Computed values

We ran r2SCAN on Hg2MgSSe4TeZn3 [Cm] (2 + 2 superlattice) and found that its conduction-band effective mass is 0.10 m_e.